Computed values

bare Si(100), with buckled dimers (p(2×2)) versus dried amorphous SiO2, with strained, exposed Si and 1.4 free OH per nm², initial uptake of Si2H6 with no inhibitor, precursor at 10 Pa; transition-state theory on optB88-vdW//r²SCAN+rVV10 (no better than guessing on published processes) (remark: r2SCAN+rVV10 missed its lab check on sticking probabilities; first steps on ideal surfaces, not a film's selectivity; one patch of a glass that a learned potential made; the limits are for a further step that takes 1 s or no time; the slab has a lower form; this approach missed its lab check on selectivity; uptake on dried SiO2 may be too low); lower limit of log10 of the uptake rate on bare Si over that on dried SiO2 (500 °C): 0.6; lower limit of log10 of the uptake rate on bare Si over that on dried SiO2 (600 °C): 0.6; upper limit of log10 of the uptake rate on bare Si over that on dried SiO2 (500 °C): 4.8; upper limit of log10 of the uptake rate on bare Si over that on dried SiO2 (600 °C): 5.7